Simulation summary

formula & space group & theory & atomic volume [Å^3/atom] \\
\hline
ordered In$_{0.5}$Al$_{0.5}$Zr$_3$ & P4/mmm & DFT (LDA) & 20.4 \\